Computed values

gas-phase abstraction Ni(tmeda)Cl2 + O → Ni(CH3N(CH3)CH2CHN(CH3)CH3)Cl2 + OH, tmeda: tetramethylethylenediamine by ωB97X-D3(BJ) → d(O–H) of the new bond in the second product 0.98 angstrom, Mayer bond order between the newly bonded O and H atoms in the second product 0.99, net charge on O in the second product from Hirshfeld population analysis -0.17 e
reactant complex of the gas-phase oxidative addition Rh(MeCp) + CH3OH → RhH(CH3O)(MeCp), total spin 1 by ωB97X-D3(BJ) → d(O–H) for the bond broken by the reaction 0.96 angstrom, MBO(O–H) for the bond broken during the reaction 0.95, Rh-O bond distance (bond that forms during the reaction) 2.25 angstrom, Mayer bond order for the rhodium–oxygen bond established in the course of the reaction 0.21, Rh-H bond distance (bond that forms during the reaction) 2.68 angstrom, Mayer bond order for the rhodium–hydrogen bond established in the course of the reaction 0.00
gas-phase CH3OH activation by IrH(CO)3 through oxidative addition to yield IrH2(CH3O)(CO)3 by ωB97X-D3(BJ) → d(O–H) of the broken bond in the product 2.57 angstrom, BO_Mayer(O–H) of the broken bond in the product 0.00, d(Ir–O) of the new bond in the product 2.03 angstrom, MBO of the newly formed Ir–O bond in the product 0.63, d(Ir–H) of the new bond in the product 1.61 angstrom, MBO of the newly formed Ir–H bond in the product 0.82
the gas-phase oxidative addition Ru(CH2CHCHCH2)(CO)2 + H2O → RuH(CH2CHCHCH2)(OH)(CO)2 by ωB97X-D3(BJ) (remark: a species has a lower, rearranged form) → d(O–H) of the broken bond in the product 2.53 angstrom, BO_Mayer(O–H) of the broken bond in the product 0.00, d(Ru–O) of the new bond in the product 2.09 angstrom, MBO of the newly formed Ru–O bond in the product 0.69, d(Ru–H) of the new bond in the product 1.58 angstrom, MBO of the newly formed Ru–H bond in the product 0.88